First-principles data

With HSE06, we obtain for InNaAs in C2/m, #12 an average distance between Na and its 4 nearest neighbours of 3.078 angstrom.